DFT results

YbZrAs2 (space group R-3m, No. 166) | r²SCAN | Zr–As nearest-neighbor distance: 2.75 Å | Yb–As nearest-neighbor distance: 2.86 Å
YScCTe (space group P6_3mc, No. 186) | HSE | computed E_g: 0.0 eV